formula & system & functional & remark & isotropic ⁶⁹Ga hyperfine coupling a [MHz] & axial ⁶⁹Ga hyperfine coupling b (A∥ = a + 2b) [MHz] \\
\hline
α-gallium nitride & Sc–vacancy defect pair (Sc_Ga–Va_N), charge -1, spin 1, about Cs symmetry, nucleus: Ga with 3 N at 1.99 to 2.00 Å, 2.87 Å from the atom with the most spin & HSE06 hybrid DFT & the ground state is unsure; the isotropic part lacks core polarization & 711 & 25.0 \\